alpha-aluminum(III) oxide, point defect Mo_Al, charge 0, spin 3/2, about C3 symmetry, nucleus: O with 3 Al at 1.84 to 2.02 Å and 1 Mo at 2.08 Å, 2.08 Å from the atom with the most spin, mean of 3 alike by DD-PBE0 on HSE06 geometries → a_iso(¹⁷O) -0.55 MHz, ¹⁷O anisotropic HFCC A_aniso (A∥ = A_iso + 2A_aniso) 1.51 MHz, ¹⁷O quadrupolar coupling constant CQ 2.44 MHz, net spin within the atom's Voronoi cell 0.068 electrons
baddeleyite (zirconium(IV) oxide), V_O–Ti_Zr center, charge +1, spin 1/2, on the O site with 3 Zr at a mean 2.09 Å, about C1 symmetry, nucleus: O with 2 Zr at 2.00 to 2.12 Å and 1 Ti at 2.11 Å, 2.11 Å from the atom with the most spin by PBEsol on HSE06 geometries → a_iso(¹⁷O) 3.92 MHz, ¹⁷O anisotropic HFCC A_aniso (A∥ = A_iso + 2A_aniso) -2.17 MHz, net spin within the atom's Voronoi cell 0.025 electrons
monoclinic HfO2 [P21/c], C on O's site next to Ca on Hf's site, charge 0, spin 1, on the O site with 3 Hf at a mean 2.08 Å, about C1 symmetry, nucleus: O with 4 Hf at 2.10 to 2.28 Å, 2.57 Å from the atom with the most spin by PBEsol on HSE06 geometries → a_iso(¹⁷O) -12.1 MHz, ¹⁷O anisotropic HFCC A_aniso (A∥ = A_iso + 2A_aniso) -3.26 MHz, ¹⁷O quadrupolar coupling constant CQ -1.02 MHz, net spin within the atom's Voronoi cell 0.049 electrons
beta-trisilicon tetranitride, O_N–Hf_Si center, charge 0, spin 1/2, on the N site with 3 Si at a mean 1.73 Å, about Cs symmetry, nucleus: O with 2 Si at 1.70 Å and 1 Hf at 2.08 Å, part of the defect, 2.08 Å from the atom with the most spin by r2SCAN on HSE06 geometries (remark: this charge is never the stable one; in a test radical the isotropic part was over 25% off the all-electron value) → a_iso(¹⁷O) 0.05 MHz, ¹⁷O anisotropic HFCC A_aniso (A∥ = A_iso + 2A_aniso) -2.04 MHz
indium gallium zinc oxide (InGaZnO4) [P2/m, #10], point defect W_In, Ga and Zn ordered in rows, charge +1, spin 1, on the In site with 6 O at a mean 2.19 Å, about C2h symmetry, nucleus: O with 1 Ga at 1.99 Å, 1 W at 2.12 Å and 2 In at 2.24 Å, 2.12 Å from the atom with the most spin, mean of 2 alike by hybrid DFT (HSE06) (remark: sensitive to the k-mesh) → a_iso(¹⁷O) 0.45 MHz, ¹⁷O anisotropic HFCC A_aniso (A∥ = A_iso + 2A_aniso) 1.73 MHz, ¹⁷O quadrupolar coupling constant CQ 1.61 MHz, EFG asymmetry parameter η 0.54, net spin within the atom's Voronoi cell 0.058 electrons, p-orbital spin population in the atom's PAW sphere -0.002 electrons
alpha-quartz SiO2 [P3221], Ge on Si's site next to interstitial Cu, charge 0, spin 1/2, about C1 symmetry, nucleus: O with 1 Si at 1.60 Å and 1 Ge at 1.76 Å, 3.75 Å from the atom with the most spin by hybrid DFT (HSE06) (remark: this charge is never the stable one) → a_iso(¹⁷O) -19.0 MHz, ¹⁷O anisotropic HFCC A_aniso (A∥ = A_iso + 2A_aniso) -3.67 MHz, ¹⁷O quadrupolar coupling constant CQ -6.34 MHz, EFG asymmetry parameter η 0.38, net spin within the atom's Voronoi cell 0.020 electrons, l = 0 projected spin population in the atom's PAW sphere 0.002 electrons
hafnium zirconate (HfZrO4) [Pc, #7], F_O–F_O center, polar orthorhombic phase, Hf and Zr in alternate (001) planes, charge -1, spin 1/2, on the O site with 1 Hf and 2 Zr at a mean 2.11 Å and the O site with 1 Hf and 2 Zr at a mean 2.11 Å, about C1 symmetry, nucleus: O with 2 Hf at 2.04 to 2.07 Å and 2 Zr at 2.18 to 2.83 Å, 2.18 Å from the atom with the most spin by hybrid DFT (HSE06) (remark: this charge is never the stable one) → a_iso(¹⁷O) -6.41 MHz, ¹⁷O anisotropic HFCC A_aniso (A∥ = A_iso + 2A_aniso) -5.71 MHz, ¹⁷O quadrupolar coupling constant CQ 1.71 MHz, EFG asymmetry parameter η 0.36, net spin within the atom's Voronoi cell 0.070 electrons, l = 0 projected spin population in the atom's PAW sphere 0.001 electrons
rutile titanium(IV) oxide [P42/mnm, #136], point defect Co_Ti, charge +1, spin 1, about C1 symmetry, nucleus: O with 3 Ti at 1.93 to 1.99 Å, 2.83 Å from the atom with the most spin, mean of 2 alike by DD-PBE0 on HSE06 geometries (remark: this charge is never the stable one) → a_iso(¹⁷O) -1.36 MHz, ¹⁷O anisotropic HFCC A_aniso (A∥ = A_iso + 2A_aniso) -1.53 MHz, ¹⁷O quadrupolar coupling constant CQ 1.44 MHz, net spin within the atom's Voronoi cell 0.016 electrons
sinoite (disilicon dinitride oxide), P_Si–P_Si center, charge -1, spin 1/2, about C1 symmetry, nucleus: O with 2 Si at 1.62 Å, 3.16 Å from the atom with the most spin by DD-PBE0 on HSE06 geometries (remark: this charge is never the stable one) → a_iso(¹⁷O) -15.3 MHz, ¹⁷O anisotropic HFCC A_aniso (A∥ = A_iso + 2A_aniso) -3.46 MHz, ¹⁷O quadrupolar coupling constant CQ -5.58 MHz, net spin within the atom's Voronoi cell 0.038 electrons
MgO [Fm-3m], Ti on Mg's site next to a vacancy of O, charge 0, spin 1, about C4v symmetry, nucleus: O with 5 Mg at 2.08 to 2.12 Å and 1 Ti at 2.14 Å, 2.14 Å from the atom with the most spin, mean of 4 alike by DD-PBE0 on HSE06 geometries → a_iso(¹⁷O) -0.61 MHz, ¹⁷O anisotropic HFCC A_aniso (A∥ = A_iso + 2A_aniso) -2.45 MHz, ¹⁷O quadrupolar coupling constant CQ 0.69 MHz, net spin within the atom's Voronoi cell 0.038 electrons
monoclinic gallium sesquioxide, point defect Rh_Ga, charge +2, spin 1, on the Ga site with 6 O at a mean 2.00 Å, about Cs symmetry, nucleus: O with 1 Rh at 1.91 Å and 2 Ga at 1.91 to 2.05 Å, 1.91 Å from the atom with the most spin, mean of 2 alike by hybrid DFT (HSE06) → a_iso(¹⁷O) -13.8 MHz, ¹⁷O anisotropic HFCC A_aniso (A∥ = A_iso + 2A_aniso) -21.0 MHz, ¹⁷O quadrupolar coupling constant CQ -4.15 MHz, EFG asymmetry parameter η 0.27, net spin within the atom's Voronoi cell 0.247 electrons, l = 0 projected spin population in the atom's PAW sphere 0.005 electrons
hafnium(IV) silicate (HfSiO4) [I41/amd, #141], Y_Hf–B_Si center, charge -1, spin 1/2, about Cs symmetry, nucleus: O with 1 Si at 1.63 Å and 2 Hf at 2.12 to 2.24 Å, 4.56 Å from the atom with the most spin, mean of 2 alike by PBEsol on HSE06 geometries → a_iso(¹⁷O) -1.99 MHz, ¹⁷O anisotropic HFCC A_aniso (A∥ = A_iso + 2A_aniso) -3.65 MHz, net spin within the atom's Voronoi cell 0.022 electrons